Q: What does RPBE give for a (111)-oriented surface of half-Heusler BiMgNi [F-43m]?
A: The adsorption energy of H by RPBE is -0.48 eV.

Q: What does r²SCAN give for tetragonal CsSb4Ta14W20 [P4/mmm]?
A: The flatness of the equilibrium shape is 8.57.

Q: What does r²SCAN give for hexagonal GaNiPt2Sb2 [P6_3/mmc]?
A: The bulk modulus is 143 GPa.

Task: estimate the r²SCAN result for tetragonal AlGaNbZn [I-4m2].
Answer: volume 15.7 Å³/atom

Task: estimate the a learned potential (on structures that it relaxed and DFT didn't) result for tetragonal NiTa [P4/nmm] (ion: Ni, by: vacancy, directions: 1).
Answer: migration barrier for Ni by vacancies along the easiest path, by a learned potential 0.89 eV

Task: estimate the HSE06+D3 result for tetragonal Cd2GeS4 [I-4].
Answer: volume 22.7 Å³/atom

Task: estimate the HSE result for tetragonal GeS2Sr4 [I4_1/amd].
Answer: theoretical band gap 0.87 eV

Q: What does PBE0 give for orthorhombic Al2O6SrTh [Cmcm]?
A: The formation energy is -3.40 eV/atom.